At the PBE0-D3(BJ)//ωB97X-D3(BJ) level, the gas-phase dissociative ionization e⁻ + BMeI → BI⁺ + CH3 + 2 e⁻ (remark: not checked against measurements) shows a thermochemical threshold energy at 0 K of 12.29 eV.
According to DD-r2SCAN, Y on Si's site in α-quartz SiO2 (P3221) (net spin 1 μB at charge 0 and 0 μB at charge -1) (remark: it has rearranged away from the named sites; one vibration describes it poorly; such barriers missed their lab check, and real ones can be far lower) has a Marcus capture barrier (electron capture at charge 0) of 2.39 eV and a Marcus capture barrier (hole capture at charge -1) of 0.12 eV.
According to LAK + Boltzmann transport with a constant mean free path, C14 Laves phase Na2Ba (P63/mmc) (r2SCAN structure) (remark: the same calculation in r2SCAN missed its lab check; a lower, magnetic state may exist) has an apparent carrier density from the size of the mean Hall coefficient at 295 K of 0.707 ×10²² cm⁻³ and a Hall mobility at 295 K per nm of mean free path of 2.34 cm²/(V s).
At the ωB97M-V//ωB97X-D3(BJ) level, the gas-phase dissociative ionization e⁻ + PMe2(SMe) → PMe2⁺ + SMe + 2 e⁻ (remark: not checked against measurements) shows a thermochemical threshold energy at 0 K of 10.64 eV.
At the r2SCAN level, layered hexagonal (held flat) AlN with Zn on 8.33% of the cation sites and Si on 8.33% of the cation sites (clamped to the wurtzite phase's (0001) plane at -2% biaxial strain, one quasi-random Al40Zn4Si4N48 cell) (remark: not checked against measurements) shows a lattice constant a of 3.043 Å and a lattice constant c of 4.683 Å.
At the r2SCAN level, an O atom (bonded to 1 In and 2 Ga; 2.78 Å from the defect) at interstitial H (charge -1; as H on metal; nearest metals Ga at 1.5 Å and In at 3.3 Å) in low-density a-InGaZnO4 (ρ = 4.75 g/cm³) (remark: such values missed their lab check; a learned potential made the glass; usually not the lowest form at this charge) shows a quadrupole coupling C_Q of ¹⁷O of 5.26 MHz and a field-gradient asymmetry η of 0.60.
At the CCSD(T)//ωB97X-D3(BJ) level, gaseous Hf(OH) (name: hydroxohafnium) (remark: not checked against measurements; not a one-electron transition, so may not be a spectrum's first strong band; more diffuse functions might bind the anion more; the ion is at best metastable) shows an anion vertical detachment energy of 0.05 eV.
According to r2SCAN on HSE06 geometries, the complex formed by a vacancy on the N sublattice and Si-site Al (V_{N}–Al_{Si}) in sinoite (Si2N2O) (charge -1, spin 1/2, about C1 symmetry, nucleus: O with 2 Si at 1.62 to 1.65 Å, 3.69 Å from the atom with the most spin) has a quadrupole coupling eQVzz/h of ¹⁷O of -5.27 MHz and a net spin on the atom (in its Voronoi cell) of 0.021 electrons.
At the scalar-relativistic PBE0 level, the zinc–tungsten neutral-atom pair in isolation (lowest electronic state found, relative to the separate atoms) (remark: not checked against measurements) shows an interaction energy (0.8 Å apart) of 435.5 eV and an interaction energy (0.9 Å apart) of 260.8 eV.
According to a mean-field microkinetic model on optB88-vdW//rev-vdW-DF2 (worse than guessing on published processes), thermal ALD of Ru on Ru(0001) from Ru(MeCp)2, then O2 (doses: 10 Pa for 2 s then 100 Pa for 10 s, with 5 s purges) (remark: this model missed its lab check; the model has no sink for the precursor's carbon, so any that stays limits growth; self-limited growth, with solid RuO2 favoured) has a net Ru growth per cycle (300 °C) of 1.6 atoms/nm².
At the PBEsol + transition-state theory with r2SCAN vibrations level, paired Sc and Si vacancies in orthorhombic scandium silicide (ScSi) (Cmcm) (remark: the same calculation in r2SCAN missed its lab check on diffusion in compounds; a lower path may exist) shows a log10 of the defect's own diffusion coefficient in cm²/s at 300 °C (along b) of -18.6.
According to r2SCAN, the O primary knock-on atom (PKA) in cubic magnesium oxide (MgO) (Fm-3m) (bonded to 6 Mg, 184-atom cell at 0 K, kicked about 3° off [110], 44° from pointing at a bonded neighbour, on a line that passes 0.2 Å from the O atom 3.0 Å ahead, one trajectory after a recoil of 20.6 eV) (remark: not checked against measurements) has a potential energy over the perfect crystal's (at the trajectory's highest frame) of 16.39 eV.
According to HSE06, phosphorus occupying an indium lattice site near the interface of HfO2 on In-terminated InP(001) (3.6 Å into the InP from interface 1, the upper cation-terminated (001) face of InP against HfO2, at a site bonded to 4 P) (remark: one site in one model; its depth differs with its charge) has a net spin moment (charge state +1) of 1 μB, a length of the P atom's shortest bond, to O (charge state +1) of 1.626 Å, an intrinsic atomic orbital (IAO) charge of the P atom (charge state +1) of 0.59 e and a largest Hirshfeld spin of one atom, on In (charge state +1) of 0.23 μB.
At the RPBE//rev-vdW-DF2 level, the elementary step CF3C(O)CCO* + * → CC(CF3)O* + CO* on Ir(211) shows an activation barrier from the adsorbed reactant of 0.67 eV.
According to ωB97X-D3(BJ), gaseous SiHBr2I (name: dibromoiodosilane) has a H-Si-I angle of 110 degrees.
According to rev-vdW-DF2, substitutional F on one Si site 0.5 Å below the Si-terminated (112) surface of tetragonal MoSi2 (F relaxes off the site) (remark: metastable, as a structure with a displaced host atom lies lower) has a height of F above the clean surface's top atoms of 0.77 Å, a displacement of F from the lattice site of 1.96 Å, a distance from F to the nearest Si of 1.71 Å, a Bader charge of F of -0.85 e and a largest displacement of a host atom of 0.20 Å.
At the r2SCAN level, oxygen vacancy point defect in non-crystalline In2O3 (180-atom sample no. 4) (remark: a learned potential made the glass; not checked against measurements; the RPA puts such levels lower in energy; corrected for the glass's own relaxation; the neutral vacancy may ionise in a larger cell) shows a transition level below conduction band (+2/0, between each charge's most stable site) of -0.73 eV.
At the transition-state theory on ωB97M-V//r2SCAN+rVV10 level, the reaction O-H* + MoO2Cl2 → O-MoO2Cl* + HCl at a full inhibitor layer of butylphosphonic acid (bound by BuPO3H2 + OH* → PC4H10O3* + H2O; 3.3 per nm²) on a-HfO2 slab with 6.7 surface OH per nm² (1.19 nm² cell, gas at 10 Pa) (remark: not checked against measurements; one patch of a glass that a learned potential made; with estimated vibrations) shows a log10 of the rate constant of the reaction from the adsorbed state in s⁻¹ (400 °C) of 7.0.
At the HSE06 level, a Si vacancy near the SiO2/4H-SiC interface, with SiO2 on both polar faces (1.3 Å into the 4H-SiC from interface 2, the C face, (000-1), of 4H-SiC against SiO2, at a site bonded to 4 C) (remark: one site in one model; the defect moves or rebonds away from this site; this method missed its lab check; includes rebonding) shows a mass-weighted displacement ΔQ between the charge states (+1/-1) of 7.6 amu^½ Å.
According to HSE06, an O vacancy with added NH near the interface of amorphous Al2O3 on amorphous InGaZnO4 (0.7 Å into the amorphous InGaZnO4 from interface 2) (remark: one site in one model; a metastable level; the glass itself may hold the carrier; this method missed its lab check) has a transition level above valence band of amorphous InGaZnO4 (+1/0) of 0.75 eV.
At the r2SCAN level, an O atom (bonded to 3 Ga; 3.17 Å from the defect) at an O vacancy holding one H (charge -1; as H on metal; the missing O was bonded to 3 Ga; nearest metals Ga at 1.5 Å, Ga at 1.6 Å, Ga at 2.1 Å, Ga at 2.7 Å and Ga at 3.4 Å) in amorphous oxide with a metal composition of In:Ga:Zn = 1:4:1 (remark: not checked against measurements; a learned potential made the glass; metals trap two of the electrons, and in HSE06 such forms are almost never as stable as charge +1; without the cell's charged background, about 0.2 eV higher per unit of positive charge; with the core hole its sign may differ) shows an initial-state O 1s binding-energy shift (relative to its element's mean in the defect-free film) of 0.21 eV and an initial-state O 1s binding-energy shift (relative to the same atom without the defect) of -0.01 eV.
At the r2SCAN level, the Σ3 (111)[1-10] symmetric tilt grain boundary in rock-salt TiC (remark: not checked against measurements) shows a grain boundary energy of 1.015 J/m² and an excess volume per area of -0.02 Å.
According to r2SCAN, 1/3[11-20](0001) slip in rhombohedral aluminum oxide (Al2O3) (R-3c) (between atomic planes 0.48 Å apart) (remark: not checked against measurements) has a unstable stacking fault energy (relaxed only along the normal) of 4031 mJ/m², a fraction of the slip at the energy's maximum (relaxed only along the normal) of 0.56 and a greatest restoring stress (relaxed only along the normal) of 44.35 GPa.
At the r2SCAN with half a core hole level, an O atom (of a hydroxyl; neighbours In at 2.21 Å (which has 6 O), In at 2.25 Å (6 O), In at 2.41 Å (7 O); H at 0.973 Å; 0.97 Å from the defect) at interstitial H (charge +1; as a hydroxyl; nearest metals In at 2.7 Å, In at 2.8 Å, In at 2.8 Å, Ga at 3.0 Å and In at 3.2 Å) in amorphous In-Ga mixed oxide with a molar In-to-Ga ratio of 3:1 (1 eV broadening, energy scale calibrated to ZnO's measured peak) (remark: not checked against measurements; a learned potential made the glass; includes a lasting rearrangement of the glass) shows a peak cross-section of the O K-edge absorption (1st of 3 peaks) of 1.08 Mb, a peak cross-section of the O K-edge absorption (2nd of 3 peaks) of 0.92 Mb and a peak cross-section of the O K-edge absorption (3rd of 3 peaks) of 0.89 Mb.